Calculated properties

crystal; space group; case; method; remark; result
anatase-type TiO2 with 1 Be on the Ti sublattice and 1 Be in interstitial positions per 8 formula units; -; lowest-energy configuration found, zero stress, space group P1, axes of the ideal anatase cell with a ≤ b; LDA; "the same calculation in r2SCAN+rVV10 missed its lab check; the cell is polar, so this may be a frozen ferroelectric's response"; c-axis soft-mode contribution normalized to the c-axis ionic dielectric constant 0.16
Si (silicon); -; Bi-Si pair (Bi(Si)–Si(i)), total magnetic moment 0 μB for q = +3 and 1 μB for q = +2; DD-r2SCAN; "one charge is never the lowest (negative U); the pair isn't bound at some charges; such values missed their lab check"; "lattice relaxation energy in charge state +3, starting from the relaxed structure of charge state +2 0.35 eV; mean number of phonons emitted (Huang–Rhys factor) on relaxing in charge state +3 from the charge +2 geometry 18; effective phonon energy ħΩ in charge state +3, along the +3/+2 configuration coordinate 19 meV; lattice relaxation energy in charge state +2, starting from the relaxed structure of charge state +3 0.20 eV; mean number of phonons emitted (Huang–Rhys factor) on relaxing in charge state +2 from the charge +3 geometry 10; effective phonon energy ħΩ in charge state +2, along the +3/+2 configuration coordinate 19 meV"
amorphous In-Zn oxide (In:Zn = 2:1); -; "O atom (bonded to 4 In; 2.76 Å from the defect) (the lower in coupling of 2 such) at an O vacancy (charge +2; the missing O was bonded to 4 In; nearest metals In at 2.3 Å, In at 2.4 Å, In at 2.5 Å, In at 2.8 Å and Zn at 3.4 Å)"; r²SCAN; "such values missed their lab check; a learned potential made the glass"; "¹⁷O quadrupole coupling C_Q (eQV_zz/h) -2.18 MHz; electric field gradient asymmetry parameter 0.54"
GaN (gallium nitride); -; Ge-Mn pair (Ge(Ga)–Mn(Ga)), total magnetic moment 3 μB for q = +2 and 4 μB for q = +1; r²SCAN; "the pair isn't bound at some charges; from an extrapolated curve; such barriers missed their lab check, and real ones can be far lower"; classical barrier to electron trapping by the defect in charge state +2, from configuration-coordinate curves 0.71 eV
reaction of SiH(OH)2-SiH3 (a silicon cluster model) with H3O⁺ in water that hydrolyzes the Si–Si bond; -; 3 extra explicit H2O, [etchant] = 1 M, direct route, no adduct; r2SCAN-D4/SMD//B3LYP-D4; "this method missed its lab check; probably too high, as the hydronium must stay beside the bond"; "largest free energy barrier at 25 °C measured from the reactants or any preceding minimum 135.7 kJ mol⁻¹; log10 k (Eyring, per bond, k in s⁻¹, 25 °C, 1 M etchant) -11.0"
interstitial fluorine in amorphous indium gallium zinc oxide (In:Ga:Zn = 1:4:1); -; site where it relaxes to a fluoride ion in the -1 charge state, F coordinated to Ga (1.83 Å) and Zn (2.46 Å), Fermi level at the CBM, relative to ½F2; HSE; "a learned potential made the glass; not checked against measurements; one site in one model"; E^f (q = -1) -3.94 eV
H loss from adsorbed SiH3N(CH3)2 to give SiH2N(CH3)2* and H* on the Co/Si termination of CoSi(100) after preadsorption of 4.3 PF3/nm²; -; surface cell area 1.17 nm²; harmonic transition-state theory on rev-vdW-DF2; "this method missed its lab check on clean surfaces' barriers; may be too fast, as any rise to the separated fragments isn't counted"; log₁₀ of the reaction probability per gas-surface collision at 300 °C, without blocking by the layer 0.0
gas-phase abstraction Sc(Me-amd)Cp2 + CH3 → Sc(CH3NC(CH3)NCH2)Cp2 + CH4; -; Me-amd: N,N'-dimethylacetamidinate; ωB97X-D3(BJ); -; "ΔS‡ (298 K, 1 bar, doublet path, vs. separated reactants) -154.5 J/(mol K); zero-point energy correction to the activation enthalpy from separated reactants (doublet pathway) -1.0 kJ mol⁻¹"
Ru (ruthenium); P6_3/mmc, no. 194; (0001) cleavage through a layer of substitutional Ga on Ru sites, 3.95 Ga atoms/nm² (1 per 4 primitive surface cells), charge-neutral supercell, cleaved between atomic layers 2.13 Å apart; PBEsol on rescaled r2SCAN geometries; "not checked against measurements; may be of another magnetic state"; relaxed cleavage energy (sum over both faces) 5.23 J m⁻²
gas-phase redistribution reaction SiH2(OCH3)2 + SiH4 → 2 SiH3OCH3; -; -; ωB97X-D3(BJ); -; "interatomic distance R(Si-H) of the newly created bond in the product 1.48 angstrom; Mayer bond index for the Si-H bond formed in the product 0.96; interatomic distance R(Si-O) of the newly created bond in the product 1.65 angstrom; Mayer bond index for the Si-O bond formed in the product 1.13; charge on the silicon centre in the product by Hirshfeld partitioning 0.38 e"
HfZrO4; Pc; Al on Hf's site next to La on Hf's site, an ordered alloy, in its lowest form at each charge; HSE; not checked against measurements; "minimum principal component of the elastic dipole tensor, charge state -2, Fermi level at the valence band maximum (positive for expansion) 3.7 eV; middle eigenvalue of the elastic dipole tensor, charge state -2, E_F at the valence band maximum (positive for lattice expansion) 14.4 eV; most positive principal value of the elastic dipole tensor for charge state -2, Fermi level pinned at the VBM (positive for an expansive defect) 23.8 eV"
bare bixbyite In2O3(111); -; "surface In atom (bonded to 5 O, and to N of the adsorbate; 0.9 Å below the adsorbate-free surface's top heavy atom; one of 2 alike) beside intact adsorbed Hf(NEtMe)4, coverage 0.56 per nm²"; r2SCAN ΔSCF on r2SCAN+rVV10 geometries; its lab check passed, but had no case like this; "XPS chemical shift of In 3d5/2 from the substrate component 0.09 eV; initial-state term of ΔE_B(In 3d5/2) relative to the substrate line 0.11 eV; final-state (screening) contribution to the In 3d5/2 binding energy shift from the substrate line -0.02 eV"